DFT results

Mg2TaN3(110) slab (C2/c), 14.9 Å film | PBEsol | theoretical smallest direct gap: 1.968 eV
IrO2 (P42/mnm), (101) surface, 5.2 Å film | MACE-MPA-0 (machine-learned potential) | surface energy: 1.5 J/m²
MgRuO3 (P6322) | r2SCAN | volume: 11 Å³ per atom
Co2Ni3(10-11) slab (R-3m), 8.4 Å film | PBEsol | work function: 4.8 eV